Compound; Symmetry; Case; Functional; Result
Au3Cu5O4; C2; -; DFT-PBEsol; calculated E_g 0.3 eV
CuIn2Se3Br; P1; -1% uniaxial strain along [100]; DFT-PBE; "distance from Br to its farthest first-shell neighbor 2.754 Å; average strain perpendicular to the loading direction 0.319 %"
titanium copper gallium boride (Ti3Cu3Ga2B); Amm2; -; DFT-PBEsol; ΔE_f -0.2 eV/atom
indium aluminum nitride (In2AlN3); I-4m2; -; DFT-PBE; "direction-averaged hole mass m_h (harmonic mean) 0.165 m0; Voigt–Reuss–Hill shear modulus 67.73 GPa; isotropic Young's modulus in the Voigt–Reuss–Hill (VRH) scheme 175.5 GPa; second-order elastic constant C11 257.4 GPa; second-order elastic constant C12 54.25 GPa"